First-principles data

RPBE-D3//r²SCAN+rVV10 run on hexafluorobutadiene adsorbed on bare In0.5Ga0.5As(110), coverage 0.69 per nm², intact (remark: the same calculation in r2SCAN+rVV10 missed its lab check; the alloy is an ordered stand-in) finished: adsorption energy E_ads (negative = exothermic) = -0.78 eV
r²SCAN on r²SCAN+rVV10 geometries run on amorphous GeS2, reaction S-S + NH3 → S-NH2 + H-S of one molecule with one S-S bond, at one 2.06 Å bond picked as typical, with the attacked S bonded to 1 S and 1 Ge, and the leaving S to 1 S and 1 Ge at an angle of 94° to the bond (remark: the same calculation in r2SCAN+rVV10 missed its lab check on reaction energies; a learned potential made the glass; includes a lasting rearrangement of the glass) finished: product-state energy with the free molecule plus empty glass as the zero of energy (negative = more stable) = 0.81 eV
hybrid DFT (HSE06) run on C (Fd-3m), O on C's site next to a vacancy of C, charge +1, spin 1/2, about Cs symmetry, nucleus: C with 3 C at 1.49 to 1.51 Å, 2.66 Å from the atom with the most spin (remark: may be spin-contaminated) finished: ¹³C hyperfine A-tensor eigenvalue closest to zero = -86.7 MHz, middle principal component of the carbon-13 HFC tensor (ordered by magnitude) = -87.5 MHz, ¹³C hyperfine tensor eigenvalue with the largest absolute value = -217 MHz, core polarisation term of the ¹³C isotropic HFCC = 50.3 MHz
ωB97X-D3(BJ) run on bimolecular gas-phase exchange RuF5 + SiCl4 → RuClF4 + SiCl3F finished: S(products) − S(reactants) at 298 K and 1 bar = 8.8 J/(mol K), ΔZPE of reaction = 0.9 kJ mol⁻¹